monoclinic Ga₂O₃, pair made of zirconium replacing gallium and beryllium replacing gallium, charge +1, spin 1/2, on the Ga site with 4 O at a mean 1.84 Å and the Ga site with 6 O at a mean 2.00 Å, about C1 symmetry, nucleus: Ga with 6 O at 1.91 to 2.11 Å, 2.11 Å from the atom with the most spin by PBEsol on HSE06 geometries => ⁶⁹Ga quadrupole coupling constant 18.4 MHz, spin density integrated over the atom's Voronoi cell -0.006 electrons
wurtzite GaN, pair made of a gallium vacancy and indium replacing gallium, charge 0, spin 3/2, about Cs symmetry, nucleus: Ga with 4 N at 1.93 to 1.94 Å, 1.94 Å from the atom with the most spin by HSE => ⁶⁹Ga quadrupole coupling constant 9.44 MHz, EFG asymmetry (Vxx − Vyy)/Vzz 0.32, spin density integrated over the atom's Voronoi cell -0.002 electrons, s-projected spin magnetization within the atom's PAW sphere -0.005 electrons, PAW-sphere p spin population of the atom -0.010 electrons, d-orbital spin population in the atom's PAW sphere 0.010 electrons